r²SCAN run on YCo₂NiB in P4/mmm finished: permittivity at 633 nm (ε1) = -1.1, permittivity at 633 nm (ε2) = 16